Calculated properties

Calculations on NaO12P3Zr2 in R-3c with r²SCAN+rVV10 yield a heat of formation of -2.97 eV per atom.
With DFT (r2SCAN), we obtain for Ba2O6ScV in Fm-3m a mean atomic volume of 13.0 Å3/atom.
With DFT (r2SCAN), we obtain for Cs2O7Tl2V2 in P3m1 a CBM effective mass of 5.67 m_0.
Calculations on F2GeI4In in P3 with r²SCAN+rVV10 yield a heat of formation of -1.10 eV per atom.
With DFT (PBEsol), we obtain for LiRh4Y in F-43m a net magnetic moment μ of 0.00 μB/atom.
Calculations on Ba2O4Te in Fmm2 with DFT (r2SCAN) yield a net magnetic moment μ of 0.00 μB/atom.
With strained cells' stresses (r²SCAN), we obtain for N16PbSn11 in P-4m2 (temperature: 300, bands: hse06, carriers: electrons, doping: 19) a longitudinal modulus M passed to AMSET of 317 GPa.
With DFT (r2SCAN), we obtain for YPt2 in Fd-3m a theoretical density of 14.15 g cm⁻³, an energy above the convex hull of competing phases of 51 meV per atom and a D(EF) of 0.46 per eV per atom.